O substituting for N at the Σ13 (510)[001] symmetric tilt grain boundary in rock-salt TiN, one solute atom per 0.91 nm² by DFT-r2SCAN (remark: not checked against measurements) -> E_seg at the most stable segregation site, relative to a substitutional site in bulk TiN (negative if bound) -0.44 eV